Compound; Space group; Case; Functional; Remark; Result
HfZrO4 (HZO); P-1, No. 2; B_i, an ordered alloy; DFT-r2SCAN; -; "distance from the B atom to its nearest neighbour, O (charge 0) 1.45 Å; distance from the B atom to its nearest neighbour, O (charge -1) 1.50 Å"
wurtzite Al0.67Sc0.33N with Mg on 12.5% of the cation sites and compensating vacancies on 4.17% of the N sites; -; stress-free, one quasi-random Al26Sc16Mg6N46 cell, single domain; DFT (LDA); not checked against measurements; "piezoelectric constant e33 3.30 C/m²; piezoelectric constant e31 -0.73 C/m²; piezoelectric constant e15 -0.23 C/m²; piezoelectric constant e31,f of a clamped film -3.92 C/m²"